Computed values

Q: What does PBEsol give for ordered Zr₀.₅Ti₀.₅Si (Pmn2₁, No. 31) ((001)-plane biaxial strain: +1%, cell clamped out of plane)?
A: The calculated band gap is 0.0 eV.

Task: estimate the HSE06 result for ordered In₀.₅Ga₀.₅As₀.₅Sb₀.₅ (R3m, No. 160).
Answer: calculated band gap 0.5 eV

Task: estimate the PBE result for ScGa₂AlO₆ (Cm, No. 8) (-0.75% (100) biaxial strain).
Answer: calculated band gap 2.7 eV

Task: estimate the PBE result for BaSrCrBiS₆ (F4̄3m, No. 216).
Answer: calculated band gap 0.0 eV

Task: estimate the MS2 result for CoNiGeSi (Pmm2, No. 25).
Answer: calculated band gap 0.0 eV

Task: estimate the HSE06 result for GaAl₂As₃ (P3m1, No. 156).
Answer: calculated band gap 2.0 eV

Q: What does HSE06 give for fluoroperovskite CsCaF₃?
A: The calculated band gap is 9.3 eV.

Q: What does HSE06@PBE give for ordered Ga₀.₂₅Al₀.₇₅As (Amm2, No. 38) ((100)-plane biaxial strain: +2.4%, cell clamped out of plane)?
A: The calculated band gap is 1.5 eV.
In the lab, unstrained Ga0.25Al0.75As (alloy, F-43m) shows a band gap of 2.0 eV (300 K, indirect, Schottky barrier photoresponse).